r2SCAN+rVV10 run on C34H18O20Sr5 in P-1, #2, (001) surface plane, terminated by 2 H, with a half layer of H, 2 C and 2 C beneath finished: surface formation energy = 0.11 J/m²
r2SCAN run on Zr5Pb3S in P63/mcm, (0001) surface, ending in Zr2S over Zr3Pb3 finished: work function φ = 2.99 eV
HSE06 run on tetragonal scheelite bismuth vanadate, O monovacancy (v_{O}) (remark: further charges may be stable) finished: (+2/+1) level relative to the valence band maximum = 2.20 eV, (+2/+1) level's depth below the conduction band minimum = 1.09 eV
r2SCAN run on B4 Ir4 Sr1 in P42/n, #86, (130) surface plane, B-terminated, with B and Ir beneath finished: Δz of surface B (positive away from the slab center) = -0.28 Å
r2SCAN with HSE06 band edges run on delta-strontium metasilicate, interstitial Sr (Sr_{i}) (remark: further charges may be stable) finished: (+2/+1) level relative to the valence band maximum = 4.73 eV, (+2/+1) level's depth below the conduction band minimum = 1.46 eV, (+1/0) level relative to the valence band maximum = 5.71 eV, (+1/0) level's depth below the conduction band minimum = 0.48 eV
r2SCAN+rVV10 with HSE06 band edges run on Ag1 K2 S4 Sb1 in Pnn2, #34, Ag monovacancy (VAg), under growth conditions most conducive to the defect, on the 2a site at (0, 0, 0.51) (remark: further charges may be stable) finished: formation energy ΔE_f with the Fermi level at the center of the bandgap = -0.08 eV
r2SCAN run on CaCrNiAs2 in I-4m2, (001) surface, ending in half a plane of Ca over As finished: mean of the two principal surface stresses (tension positive) = 0.1 N/m
HSE06 run on Si2N2O in Cmc21, B on Si's site next to B on Si's site (remark: the host may rearrange around B_Si–B_Si(0)) finished: (0/-1) level relative to the valence band maximum = 1.77 eV, (0/-1) level's depth below the conduction band minimum = 4.84 eV
HSE06 run on anatase titanium dioxide, Nb–vacancy defect pair (NbTi–VTi) (remark: the host may rearrange around Nb_Ti–v_Ti(+1)) finished: net spin moment at charge +1 = 2 μ_B
r2SCAN+rVV10 with HSE06 band edges run on C18H12Lu2O14 in P-1, #2, F substitutional on O (FO), Wyckoff position 2i (0.36, 0.55, 0.33), chemical potentials set by the decomposition products finished: formation energy ΔE_f with the Fermi level at the center of the bandgap = 1.01 eV
r2SCAN+U run on Y2NiAlO6 in P21/c, (010) surface, ending in O over O and Y, from the bulk band edges finished: ionisation energy = 6.36 eV
r2SCAN with HSE06 band edges run on orthorhombic SrSnO3 in Pnma, N on O's site, site 8d at 0.22 0.54 0.72 finished: (+1/0) level relative to the valence band maximum = 1.37 eV, (+1/0) level's depth below the conduction band minimum = 2.16 eV, (0/-1) level relative to the valence band maximum = 2.43 eV, (0/-1) level's depth below the conduction band minimum = 1.10 eV